Computed values

Crystal & Space group & System & Functional & Remark & Result \\
\hline
second transition state in the aqueous oxidation of the Ge-Si bond of Ge(OH)2-Si on an edge of a ten-atom cage cut from silicon and capped with H, as on a (100) face, with Si elsewhere (a cluster model of SiGe) by H2O2 & - & 3 further explicit waters, etchant at 1 mol/L, multistep oxidation; at this point: Ge-Si breaks and H transfer & B3LYP-D4/C-PCM & - & Ge–Si(leaving group) distance 2.889 Å; magnitude of the unstable-mode frequency 388 1/cm \\
alpha-quartz SiO2 & P3221 & interstitial B, net spin 0 μB at charge +3 and 1 μB at charge +2 & HSE06 & one charge is never the lowest (negative U); an unsure charge correction; from an extrapolated curve; such values missed their lab check & E(q = +2, R$_{eq}$ of q = +3) − E(q = +2, R$_{eq}$ of q = +2) 3.23 eV \\
(2×1)-reconstructed Si(100) surface with each dimer capped by one NH$_2$ and one H and all NH$_2$ on the same side of the row & - & band of the Si-N stretch of NH2 bonded to Si (2 modes per cell) at the reacting site before the step N-H* + Hf(NEtMe)4 → N-Hf(NEtMe)3* + HNEtMe, lateral cell size 1.2 nm² & r2SCAN+rVV10 & - & intensity-weighted band center in the harmonic approximation 811 1/cm; harmonic frequency of the deuterated isotopologue (D replacing H) 768 1/cm \\
gas-phase adduct of Ru(CH$_2$CHCH$_2$)$_2$ with HCl preceding oxidative addition to form RuH(CH$_2$CHCH$_2$)$_2$Cl & - & 2S+1 = 1 & ωB97X-D3(BJ) & - & entropy minus the summed entropies of the isolated reactants, all at 1 bar and 298 K -132.6 J/(mol K); sum of Hirshfeld charges on the atoms of the first reactant -0.17 e \\
diamond (C) & - & Al$_{\mathrm{C}}$-Be$_{\mathrm{C}}$ associate, charge 0, spin 1/2, about Cs symmetry, nucleus: Al with 6 C at 1.87 to 2.22 Å and 1 Be at 1.94 Å, part of the defect, 1.97 Å from the atom with the most spin & DD-PBE0 on HSE06 geometries & the sign means little, as η is near 1 & ²⁷Al quadrupolar coupling constant 9.95 MHz \\
CH$_3$OH* → CH$_3$O* + H* on Mo(110) already carrying 2.9 × 10¹⁴ (CH$_3$)$_3$CN/cm² & - & simulation cell of 1.75 nm² in the surface plane & harmonic transition-state theory on r2SCAN+rVV10//rev-vdW-DF2 & the same calculation in rev-vdW-DF2 missed its lab check on clean surfaces' barriers & log10 of the forward rate constant in s⁻¹ at 200 °C 11.8; log10 of the forward rate constant in s⁻¹ at 300 °C 12.0; log10 of the forward rate constant in s⁻¹ at 400 °C 12.2; log10 of the reverse rate coefficient in s⁻¹ per surface site at 300 °C, for unit coverages of the reacting species -4.6 \\
Hf–N bond cleavage in HfF$_3$-NHHf(OH)$_3$ (a cluster model of an oxidized hafnium nitride surface) by HF in aqueous solution & - & 3 additional explicit H₂O, etchant at 1 mol L⁻¹, path starting with binding of the new group at the metal center & B3LYP-D4/C-PCM & this method missed its lab check; the metal has fewer neighbors than in many solids, so may react far more easily than its film; the metal may hold too few waters; ωB97M-V's barriers on metals are below measured ones; forms with a further bridge, which can be much lower, were left out & G(top) − G(bottom) at 25 °C for the two points that set the ωB97M-V barrier 60.8 kJ/mol \\
the reaction Al(CH3CH(CH2)CH3)(EtCp)* → Al(EtCp)* + CH3CH(CH2)CH3* on Al-terminated Ni2Al3(10-11) & - & - & r2SCAN+rVV10//rev-vdW-DF2 & the same calculation in rev-vdW-DF2 missed its lab check; an adsorbate's ring lies on the surface, and has nearly left its metal & E$_a$ from the adsorbed reactant 0.51 eV \\
[Mn(C$_6$H$_5$N$_3$)(H$_2$O)$_5$]2+ = [Mn(C$_6$H$_4$N$_3$)(H$_2$O)$_5$]+ + H+ (aqueous) & - & ligand, in any protonation state: benzotriazole & PBE0-D3(BJ)/SMD//B3LYP-D4 with 12 explicit outer waters & the same calculation in ωB97M-V/SMD missed its lab check; the method's mean absolute error on like measurements is 2.2 log units & ionisation constant pKa at 25 °C 5.0 \\
rutile GeO$_2$:Si (P42/mnm) with Si_Ge on 2.08% of Ge sites, 7.5×10²⁰ cm⁻³ & - & periodic dopants in charge state q = 0, undoped lattice parameters from r2SCAN, w/o SOC & LAK on r2SCAN geometries & not checked against measurements & number of delocalized host-band carriers per dopant atom 0.00 \\
dissociation step *SiH(CH$_3$)$_3$ → *SiH(CH$_3$)$_2$ + *CH$_3$ on the (111) facet of Pt & - & - & harmonic transition-state theory on optB88-vdW//rev-vdW-DF2 & the same calculation in rev-vdW-DF2 missed its lab check on barriers; it probably has a faster way to split & log10 of the forward rate constant in s⁻¹ at 200 °C 1.3; log10 of the forward rate constant in s⁻¹ at 300 °C 3.1; log10 of the forward rate constant in s⁻¹ at 400 °C 4.3; log10 of the reverse rate coefficient in s⁻¹ per surface site at 300 °C, for unit coverages of the reacting species -4.8; log10 of the reactive sticking coefficient at 300 °C -6.7 \\
solid C12H37B2N5Si2 (SMILES CN(C)B(N[Si](C)(C)C)N(B(N(C)C)N(C)C)[Si](C)(C)C) & - & molecular solid, P21/c, 4 f.u. per primitive cell & r2SCAN+rVV10//rev-vdW-DF2 & the same calculation in rev-vdW-DF2 missed its lab check on differences between like compounds & static-lattice sublimation energy 121.3 kJ/mol; sublimation enthalpy ΔH$_{sub}$ at 298 K 117.5 kJ/mol \\
GaN(0001) surface with Cl at three-quarter coverage with respect to the top Ga layer & - & one impact of a neutral 5 eV H atom, normal incidence (θ = 0°), target point 0.1 Å from the highest Ga atom, passing 1.78 Å from Cl 1.8 Å above the top and 1.85 Å from Cl 1.8 Å above the top, slab held at 0 K, depth below the uppermost host atom (negative values above it) & r2SCAN molecular dynamics & one trajectory, not a mean & r(projectile–nearest atom) at t = 11.8 fs 1.06 Å; r(projectile–nearest atom) at t = 14.4 fs 1.71 Å; r(projectile–nearest atom) at t = 18.7 fs 2.12 Å; r(projectile–nearest atom) at t = 20.9 fs 2.16 Å; r(projectile–nearest atom) at t = 23 fs 2.39 Å; r(projectile–nearest atom) at t = 27.2 fs 3.19 Å \\
orthorhombic IrSi & Pnma, #62 & point defect Y$_{\mathrm{Si}}$ & optB86b-vdW on r2SCAN geometries & not checked against measurements & Y impurity formation energy, referenced to bulk Y and bulk Si 1.45 eV \\
AlN & - & point defect W$_{\mathrm{Al}}$, Q = 0, S = 3/2, point group ~Cs & PBEsol on HSE06 geometries & the ground state is unsure & total spin population on the Al atoms 0.45 electrons; total spin population on the N atoms 0.76 electrons; total spin population on the W atoms 1.80 electrons \\
sixfold-coordinated site on ScF$_3$(100) & - & reaction Sc(NMe2)3* → Sc vacancy + Sc(NMe2)3(g) at a top Sc atom (originally bonded to 6 F), lateral cell area of 1.62 nm² & HSE06-D3(BJ)//r2SCAN+rVV10 & not checked against measurements; a state may be metastable; includes a rearrangement of the surface; the vacancy's form may be peculiar to r2SCAN+rVV10 & desorption energy (E$_{des}$) of the etch product 4.36 eV \\
Ni atom adsorbed on the Al-terminated NiAl(100) surface & - & - & rev-vdW-DF2 & - & d$_{min}$(Ni–Al), adsorbate Ni to surface Al 2.36 Å \\
amorphous In-Zn oxide (In:Zn = 1:5) & - & Zn atom (bonded to 4 O; 3.25 Å from the defect) at an O vacancy (charge +2; the missing O was bonded to 4 Zn; nearest metals Zn at 1.7 Å, Zn at 2.4 Å, Zn at 2.7 Å, Zn at 2.9 Å and In at 3.1 Å) & LAK on r2SCAN geometries & such values missed their lab check; a learned potential made the glass; includes a lasting rearrangement of the glass & zinc-67 quadrupolar coupling C_Q -16.4 MHz \\
GaAs & - & point defect Ru$_{\mathrm{Ga}}$, lowest-energy configuration for each charge state & r2SCAN & the spin is unsure & lowest diagonal component of the elastic dipole tensor in its principal axes, for charge state -1 and a Fermi level at the valence band edge (positive if it swells the crystal) -4.8 eV; middle of the three eigenvalues of the elastic dipole P, charge state q = -1, Fermi level pinned at the VBM, P > 0 for expansion 1.5 eV; elastic dipole tensor, max. principal value (q = -1, E$_F$ at VBM, > 0 for expansion) 1.5 eV \\
Nb on Hf's site near the interface of amorphous HfO2 on amorphous SiO2 & - & 0.2 Å into the amorphous HfO2 from interface 2, at a site bonded to 7 O & r2SCAN & one site in one model; not converged with the cell's size; the same calculation in HSE06 missed its lab check & (0/-1) charge transition level above the a-HfO$_2$ VBM 3.36 eV \\
HN(CH$_3$)$_2$–NiSi(010) adsorption system (nickel/silicon surface termination, Miller indices in the b < a < c setting) & - & - & detailed balance with unit sticking on r2SCAN+rVV10//rev-vdW-DF2 & the same calculation in rev-vdW-DF2 missed its lab check on binding energies & log₁₀ of the desorption rate coefficient in s⁻¹ at 200 °C 0.4; log₁₀ of the desorption rate coefficient in s⁻¹ at 300 °C 3.3; log₁₀ of the desorption rate coefficient in s⁻¹ at 400 °C 5.3 \\
a-InGaZnO$_4$ functionalized with OH at 6.9 groups/nm² & - & W atom (in C8H18N2W; bonded to 2 N, and to 2 O of the surface) of the adsorbed product of the step O-H* + O-W(NtBu)2(NMe2)* → (O)2W(NtBu)2* + HNMe2 (earlier: W(NtBu)2(NMe2)2 binds at O-H and loses NMe2 as HNMe2), coverage = 0.86/nm2 & PBEsol ΔSCF on r2SCAN+rVV10 geometries & not checked against measurements; one small patch, and a learned potential made the glass; the surface is metastable, as it has a lower form; the product may have lower forms; less sure for a transition metal in a compound & core-level W 4f7/2 binding-energy shift (relative to W bonded to 4 N in gaseous W(NtBu)2(NMe2)2) 0.35 eV \\
a single Fe adatom on Au(100) & - & - & transition-state theory on RPBE with r2SCAN+rVV10's prefactor & the same calculation in r2SCAN+rVV10 missed its lab check on barriers; the prefactor is assumed, and may be tenfold off; only a scale, as the barrier is under 3 kT & k$_{ex}$ per path, adatom ↔ surface atom (T = 250 °C) 4.1e+11 s⁻¹; k$_{ex}$ per path, adatom ↔ surface atom (T = 400 °C) 7.4e+11 s⁻¹ \\
amorphous InGaZnO_x (In/Ga/Zn molar ratio 1/3/6) & - & O atom (bonded to 1 In, 1 Ga and 2 Zn; 2.60 Å from the defect) at an O vacancy (charge +2; the missing O was bonded to 1 In and 3 Zn; nearest metals Zn at 2.0 Å, Zn at 2.0 Å, In at 2.4 Å, Zn at 2.5 Å and Zn at 2.9 Å) & r2SCAN & not checked against measurements; a learned potential made the glass; without the cell's charged background, about 0.2 eV higher per unit of positive charge; with the core hole its sign may differ & initial-state contribution to the O 1s binding energy shift from the average over O atoms in the defect-free film 0.71 eV; initial-state chemical shift of the O 1s XPS binding energy from the same atom's defect-free value 0.30 eV \\
clean germanium (001) 2×1 surface under an equibiaxial in-plane strain of −3.0% & - & neutral Al atom on Ge's site, 1.20 nm² slab cell & rev-vdW-DF2//r2SCAN+rVV10 & r2SCAN+rVV10 missed its lab check & surface-layer segregation energy, referenced to the ninth layer, negative if favourable -0.21 eV; second-layer (first subsurface layer) segregation energy, referenced to the ninth layer, negative if favourable -0.02 eV; energy change on moving the atom from the ninth to the third layer, between dimer rows -0.16 eV; segregation energy from the ninth to the third atomic layer (under a dimer row), negative if favourable -0.08 eV; E$_{seg}$(9→4), inter-row site, negative = favourable -0.05 eV; segregation energy from layer 9 to layer 4 (beneath a dimer row), negative if favorable 0.05 eV \\
bare CoSi2(111), ending in a Si-Co-Si trilayer & - & ordered monolayer of the thiol C18H38S (R-SH → RS* + ½ H2, R = octadecyl), packing density 5.47 molecules/nm², 2 per supercell & optB88-vdW on rev-vdW-DF2 geometries & this kind of calculation missed its lab check; such changes were mostly too negative; noisy by about 0.05 eV & WF shift vs. uncoated substrate -2.02 eV \\
SiBr$_3$Cl* → SiBr$_3$* + Cl* on the Si-terminated (10$\bar{1}$1) surface of hexagonal MoSi$_2$ & - & - & optB88-vdW//rev-vdW-DF2 & not checked against measurements; the surface itself rearranges & ΔE$_{rxn}$ (species adsorbed separately) -0.89 eV \\
a-Ga-Zn-O (cation ratio Ga:Zn = 1:5) & - & Zn atom (neighbours O at 1.97 and 2.02 Å; H at 1.67 Å; nearest metal Ga at 2.70 Å; 1.67 Å from the defect) at an O vacancy with one H 2.5 Å away (charge -1; as H on metal; the missing O was bonded to 1 Ga and 3 Zn; the metals nearest to the vacant site are Ga at 1.6 Å, Zn at 1.6 Å, Zn at 1.7 Å, Zn at 2.5 Å and Ga at 3.2 Å) & HSE06 ΔSCF on r2SCAN geometries & not checked against measurements; a learned potential made the glass; metals trap two of the electrons, and in HSE06 such forms are almost never as stable as charge +1; without the cell's charged background, about 0.2 eV higher per unit of positive charge & XPS chemical shift ΔE$_b$ of the Zn 2p level relative to its mean in the defect-free film 0.44 eV \\
a-In-Zn-O (cation ratio In:Zn = 5:1) & - & O atom (bonded to 4 In; 3.04 Å from the defect) at an O vacancy (charge +2; the missing O was bonded to 3 In; nearest metals In at 2.2 Å, In at 2.4 Å, In at 2.7 Å, Zn at 2.9 Å and In at 3.4 Å) & HSE06 on r2SCAN geometries & such values missed their lab check; a learned potential made the glass & ¹⁷O quadrupolar coupling constant C_Q -2.05 MHz \\
HI on CO-precovered Ru(0001) (9.8 CO/nm²) & - & simulation cell of 1.02 nm² in the surface plane & optB88-vdW//rev-vdW-DF2 & the same calculation in rev-vdW-DF2 missed its lab check on clean surfaces & ΔE$_{ads}$ (negative for stable adsorption) -0.58 eV \\
amorphous InGaZnO_x (In/Ga/Zn molar ratio 4/2/3) & - & hydroxyl's O at interstitial H (charge +1) & HSE06 on r2SCAN geometries & such values missed their lab check; a learned potential made the glass; some sites aren't minima in HSE06; some sites include a lasting rearrangement of the glass & average magnitude of C_Q = e²qQ/h for ¹⁷O across 24 sites 5.27 MHz; smallest magnitude of C_Q = e²qQ/h for ¹⁷O among 24 sites 3.23 MHz; greatest magnitude of C_Q = e²qQ/h for ¹⁷O among 24 sites 6.84 MHz; standard deviation (1σ) of the magnitude of the ¹⁷O quadrupolar coupling constant C_Q over 24 sites 1.06 MHz; average absolute quadrupolar coupling constant C_Q of O-17, 4 sites bonded to 3 In 5.83 MHz \\
a single P adatom on monolayer 1T-PtSe2 & - & - & HSE06+D3(BJ)//r2SCAN+rVV10 & not checked against measurements; the adatom is metastable, as it's lower once it enters or rearranges the surface & E$_{ads}$ (vs. isolated atom, negative = bound) -2.034 eV \\